Calculated properties

CsMgCl3·6H2O in C2/c
functional: r2SCAN
mass density: 2.00 g/cm³
formation energy ΔEcp relative to the most competing phases: -6 meV/atom
atomisation energy per atom: 3.57 eV per atom

HgCu₂SiTe₂S₂ in C2, no. 5, (001) face
functional: r2SCAN
γ_surf: 0.33 J/m2